| formula | space group | case | functional | remark | result |
|---|---|---|---|---|---|
| aluminum nitride (AlN) | - | $\mathrm{Hg_{Al}}$ defect, energetically preferred configuration in each charge state | HSE | not checked against measurements | change in defect formation energy at -1.5% volumetric strain under hydrostatic deformation, charge state -1, Fermi level at the VBM 232 meV; change in defect formation energy at +1.5% volumetric strain under hydrostatic deformation, charge state -1, Fermi level at the VBM -227 meV; E$_{form}$(ε$_{biax}$ = -2%) − E$_{form}$(ε$_{biax}$ = 0), (001) plane, q = -1, E$_F$ = E$_V$ 570 meV; E$_{form}$(ε$_{biax}$ = +2%) − E$_{form}$(ε$_{biax}$ = 0), (001) plane, q = -1, E$_F$ = E$_V$ -600 meV; ΔE$_{form}$ (-1% strain, uniaxial stress ∥ [100], q = -1, E$_F$ at VBM, most stable orientation) 106 meV; ΔE$_{form}$ (+1% strain, uniaxial stress ∥ [100], q = -1, E$_F$ at VBM, most stable orientation) -110 meV |
| 3C-silicon carbide | - | $\mathrm{O_{C}}$-$\mathrm{O_{C}}$ pair, energetically preferred configuration in each charge state | HSE | not checked against measurements | change in defect formation energy at -1.5% volumetric strain under hydrostatic deformation, charge state +2, Fermi level at the VBM 24 meV; change in defect formation energy at +1.5% volumetric strain under hydrostatic deformation, charge state +2, Fermi level at the VBM -28 meV; change in defect formation energy at -2% biaxial strain in the (001) plane, most favorable orientation, charge state +2, Fermi level at the VBM -56 meV; change in defect formation energy at +2% biaxial strain in the (001) plane, most favorable orientation, charge state +2, Fermi level at the VBM 118 meV; ΔE$_{form}$ (-1% strain, uniaxial stress ∥ [110], q = +2, E$_F$ at VBM, most stable orientation) 32 meV; ΔE$_{form}$ (+1% strain, uniaxial stress ∥ [110], q = +2, E$_F$ at VBM, most stable orientation) -113 meV |
| monoclinic IGZO (InGaZnO$_4$) | P2/m | $\mathrm{N_{O}}$-$\mathrm{F_{O}}$ pair, no cation disorder, lowest-energy defect geometry at each charge | HSE | the supercell may bias an open shell's anisotropy; not checked against measurements | change in defect formation energy at -1.5% volumetric strain under hydrostatic deformation, charge state +1, Fermi level at the VBM 110 meV; change in defect formation energy at +1.5% volumetric strain under hydrostatic deformation, charge state +1, Fermi level at the VBM -113 meV; E$_{form}$(ε$_{biax}$ = -2%) − E$_{form}$(ε$_{biax}$ = 0), (001) plane, q = +1, E$_F$ = E$_V$ -94 meV; E$_{form}$(ε$_{biax}$ = +2%) − E$_{form}$(ε$_{biax}$ = 0), (001) plane, q = +1, E$_F$ = E$_V$ 108 meV; ΔE^f (q = +1, E$_F$ = E$_v$, σ ∥ [100], ε = -1%) -11 meV; ΔE^f (q = +1, E$_F$ = E$_v$, σ ∥ [100], ε = +1%) 12 meV |
| orthorhombic disilicon dinitride oxide (Si$_2$N$_2$O) | Cmc2$_1$ | $\mathrm{v_{Si}}$-$\mathrm{v_{N}}$ pair, energetically preferred configuration in each charge state | HSE | the supercell may bias an open shell's anisotropy; not checked against measurements | change in defect formation energy at -1.5% volumetric strain under hydrostatic deformation, charge state +1, Fermi level at the VBM -232 meV; change in defect formation energy at +1.5% volumetric strain under hydrostatic deformation, charge state +1, Fermi level at the VBM 211 meV; E$_{form}$(ε$_{biax}$ = -2%) − E$_{form}$(ε$_{biax}$ = 0), (001) plane, q = +1, E$_F$ = E$_V$ -97 meV; E$_{form}$(ε$_{biax}$ = +2%) − E$_{form}$(ε$_{biax}$ = 0), (001) plane, q = +1, E$_F$ = E$_V$ -167 meV; ΔE^f (q = +1, E$_F$ = E$_v$, σ ∥ [100], ε = -1%) -12 meV; ΔE^f (q = +1, E$_F$ = E$_v$, σ ∥ [100], ε = +1%) -12 meV |
| low quartz (silicon dioxide) | - | $\mathrm{Fe_{i}}$ defect, energetically preferred configuration in each charge state | HSE | the supercell may bias an open shell's anisotropy; not checked against measurements | change in defect formation energy at -1.5% volumetric strain under hydrostatic deformation, charge state +2, Fermi level at the VBM 8 meV; change in defect formation energy at +1.5% volumetric strain under hydrostatic deformation, charge state +2, Fermi level at the VBM 5 meV; E$_{form}$(ε$_{biax}$ = -2%) − E$_{form}$(ε$_{biax}$ = 0), (001) plane, q = +2, E$_F$ = E$_V$ 75 meV; E$_{form}$(ε$_{biax}$ = +2%) − E$_{form}$(ε$_{biax}$ = 0), (001) plane, q = +2, E$_F$ = E$_V$ -8 meV; ΔE$_{form}$ (-1% strain, uniaxial stress ∥ [100], q = +2, E$_F$ at VBM, most stable orientation) -12 meV; ΔE$_{form}$ (+1% strain, uniaxial stress ∥ [100], q = +2, E$_F$ at VBM, most stable orientation) -3 meV |
| β-Si3N4 | P63/m | Re on Si's site, in its lowest form at each charge | HSE | not checked against measurements | change in defect formation energy at -1.5% volumetric strain under hydrostatic deformation, charge state -1, Fermi level at the VBM 201 meV; change in defect formation energy at +1.5% volumetric strain under hydrostatic deformation, charge state -1, Fermi level at the VBM -201 meV; E$_{form}$(ε$_{biax}$ = -2%) − E$_{form}$(ε$_{biax}$ = 0), (001) plane, q = -1, E$_F$ = E$_V$ 276 meV; E$_{form}$(ε$_{biax}$ = +2%) − E$_{form}$(ε$_{biax}$ = 0), (001) plane, q = -1, E$_F$ = E$_V$ -323 meV; ΔE$_{form}$ (-1% strain, uniaxial stress ∥ [100], q = -1, E$_F$ at VBM, most stable orientation) -4 meV; ΔE$_{form}$ (+1% strain, uniaxial stress ∥ [100], q = -1, E$_F$ at VBM, most stable orientation) -128 meV |
| zinc-blende ZnS | F-43m | vacancy of Zn next to interstitial H, in its lowest form at each charge | HSE | not checked against measurements | change in defect formation energy at -1.5% volumetric strain under hydrostatic deformation, charge state -1, Fermi level at the VBM -36 meV; change in defect formation energy at +1.5% volumetric strain under hydrostatic deformation, charge state -1, Fermi level at the VBM 21 meV; change in defect formation energy at -2% biaxial strain in the (001) plane, most favorable orientation, charge state -1, Fermi level at the VBM -110 meV; change in defect formation energy at +2% biaxial strain in the (001) plane, most favorable orientation, charge state -1, Fermi level at the VBM -85 meV; ΔE$_{form}$ (-1% strain, uniaxial stress ∥ [110], q = -1, E$_F$ at VBM, most stable orientation) -60 meV; ΔE$_{form}$ (+1% strain, uniaxial stress ∥ [110], q = -1, E$_F$ at VBM, most stable orientation) -27 meV |
| gallium(III) nitride (GaN) | - | $\mathrm{As_{N}}$ defect, energetically preferred configuration in each charge state | HSE | not checked against measurements | hydrostatic strain-induced shift in formation energy for charge state q = 0 at ΔV/V = -1.5% 327 meV; hydrostatic strain-induced shift in formation energy for charge state q = 0 at ΔV/V = +1.5% -318 meV; ΔE$_{form}$ (-2% biaxial strain, (001) plane, q = 0) 647 meV; ΔE$_{form}$ (+2% biaxial strain, (001) plane, q = 0) -618 meV; change in defect formation energy at -1% strain under uniaxial stress along [100] for charge state 0, most favorable orientation 107 meV; change in defect formation energy at +1% strain under uniaxial stress along [100] for charge state 0, most favorable orientation -108 meV |
| monoclinic zirconium dioxide | P2$_1$/c | $\mathrm{Cd_{Zr}}$ defect, energetically preferred configuration in each charge state | HSE | not checked against measurements | change in defect formation energy at -1.5% volumetric strain under hydrostatic deformation, charge state -2, Fermi level at the VBM 149 meV; change in defect formation energy at +1.5% volumetric strain under hydrostatic deformation, charge state -2, Fermi level at the VBM -129 meV; E$_{form}$(ε$_{biax}$ = -2%) − E$_{form}$(ε$_{biax}$ = 0), (001) plane, q = -2, E$_F$ = E$_V$ 455 meV; E$_{form}$(ε$_{biax}$ = +2%) − E$_{form}$(ε$_{biax}$ = 0), (001) plane, q = -2, E$_F$ = E$_V$ -368 meV; ΔE^f (q = -2, E$_F$ = E$_v$, σ ∥ [100], ε = -1%) 105 meV; ΔE^f (q = -2, E$_F$ = E$_v$, σ ∥ [100], ε = +1%) -108 meV |
| L12 scandium trialuminide | Pm$\bar{3}$m | $\mathrm{In_{Sc}}$ defect | GGA-PBEsol | not checked against measurements | hydrostatic strain-induced shift in formation energy at ΔV/V = -1.5% 84 meV; hydrostatic strain-induced shift in formation energy at ΔV/V = +1.5% -83 meV; formation energy relative to the unstrained crystal at -2% biaxial strain in the (001) plane 161 meV; formation energy relative to the unstrained crystal at +2% biaxial strain in the (001) plane -181 meV; change in defect formation energy at -1% strain under uniaxial stress along [100] 34 meV; change in defect formation energy at +1% strain under uniaxial stress along [100] -37 meV |
| monoclinic hafnia | P2$_1$/c | $\mathrm{Li_{i}}$-$\mathrm{C_{O}}$ pair, energetically preferred configuration in each charge state | HSE | the supercell may bias an open shell's anisotropy; not checked against measurements | hydrostatic strain-induced shift in formation energy for charge state q = 0 at ΔV/V = -1.5% 141 meV; hydrostatic strain-induced shift in formation energy for charge state q = 0 at ΔV/V = +1.5% -139 meV; ΔE$_{form}$ (-2% biaxial strain, (001) plane, q = 0) 222 meV; ΔE$_{form}$ (+2% biaxial strain, (001) plane, q = 0) -299 meV; strain-induced shift in formation energy for charge state q = 0, uniaxial stress along [100], ε = -1% 69 meV; strain-induced shift in formation energy for charge state q = 0, uniaxial stress along [100], ε = +1% -71 meV |
| alpha-aluminum oxide | - | $\mathrm{Co_{i}}$ defect, energetically preferred configuration in each charge state | HSE | the supercell may bias an open shell's anisotropy; not checked against measurements | change in defect formation energy at -1.5% volumetric strain under hydrostatic deformation, charge state +1, Fermi level at the VBM 251 meV; change in defect formation energy at +1.5% volumetric strain under hydrostatic deformation, charge state +1, Fermi level at the VBM -242 meV; E$_{form}$(ε$_{biax}$ = -2%) − E$_{form}$(ε$_{biax}$ = 0), (001) plane, q = +1, E$_F$ = E$_V$ 408 meV; E$_{form}$(ε$_{biax}$ = +2%) − E$_{form}$(ε$_{biax}$ = 0), (001) plane, q = +1, E$_F$ = E$_V$ -180 meV; ΔE^f (q = +1, E$_F$ = E$_v$, σ ∥ [100], ε = -1%) 72 meV; ΔE^f (q = +1, E$_F$ = E$_v$, σ ∥ [100], ε = +1%) -32 meV |